First-principles data

compound	symmetry	method	remark	highest zone-center phonon frequency [cm-1]
Au$_{5}$In	C2/m, #12	DFT (r2SCAN)	without LO-TO splitting	140